Simulation summary

Na<sub>2</sub>NiP<sub>2</sub>O<sub>7</sub> (P-1), element: Na by r2SCAN meta-GGA → energy above rivals once emptied of Na 110 meV per atom
pyroxene NaMnGe<sub>2</sub>O<sub>6</sub>, element: Na by r2SCAN meta-GGA → energy above rivals once emptied of Na 123 meV per atom
NaVSe<sub>2</sub> (R-3m), element: Na by r2SCAN+rVV10 → energy above rivals once emptied of Na 15 meV per atom